Computed values

crystal; symmetry; case; method; remark; result
NiCl2; P63mc; -; HISS; -; magnetic moment 0.7 μB/atom
NbCo3; R-3m; (0001) surface, 20.5 Å film; DFT (r2SCAN); doubtful; surface energy γ 1.9 J m-2
α-cobalt(0001); P63/mmc; slab thickness = 6.0 Å; DFT (LDA); -; "density of states within about 0.2 eV of the Fermi energy 1.191 states/eV per atom; spin polarization near EF -69.03 %; maximum atom-resolved spin moment 1.658 μB; magnetocrystalline anisotropy per atom (positive favours an easy axis over an easy plane) 0.201 meV per atom; areal magnetocrystalline anisotropy energy density of the film (easy axis positive) 1.889 mJ/m²; orbital magnetic moment of the most magnetic element 0.073 μB"
Mo-Ni-Zn compound MoNi2Zn; P4/mmm; (110) facet, slab thickness = 5.6 Å; DFT (r2SCAN); -; "average nearest-neighbour interatomic distance 2.493 angstrom; film thickness t from the outermost nuclear positions 3.966 angstrom; minimum distance between any two atoms 2.437 angstrom"